DFT results

formula  space group  functional  remark  formation energy [eV per atom]
trigonal Pb3S2Se  P-3m1  MACE-MPA-0 (machine-learned potential)  -  -0.55
trigonal K3LiMn2F8  P-3m1  PBE+U  -  -2.93
olivine-type LiFeAsO4  -  PBE+U  -  -1.93
La5Sn3  P63/mcm  RPBE  doubtful: it includes the strain energy of another functional's geometry  -0.69
hexagonal ZnTiSn  P63/mmc  DFT-PBEsol  doubtful: it includes the strain energy of another functional's geometry  -0.15
tetragonal LiBiTi2O6  P4/mmm  DFT-r2SCAN  -  -2.55
rhombohedral TiGe  R-3m  DFT-PBEsol  -  -0.37
monoclinic SrCoMn2O6  C2/m  PBE+U  -  -2.03
orthorhombic NaLiTa2S6  Cmmm  LAK  doubtful: it includes the strain energy of another functional's geometry  -1.08
Y2InHf2N5  R-3m  SevenNet-l3i5 (machine-learned potential)  -  -1.40
rhombohedral Mg2SiGeO6  R3  DFT-r2SCAN  -  -2.62
rhombohedral CaHgI3  R3c  PBE+D3(BJ)  doubtful: it includes the strain energy of another functional's geometry  -1.25
triclinic Cd3ZnO4  P1  DFT-PBE  doubtful: the cells may differ in a second way, such as a distortion that only some of them made, so their differences needn't come from the stated change  -1.05
rhombohedral Tl3AsSe3  R3m  DFT-PBE  -  -0.31
monoclinic Ti2Cl3I3  Pm  PBE+D3(BJ)  -  -1.40
monoclinic Gd3Pt4Ge6  P21/m  PBE+U  -  -0.87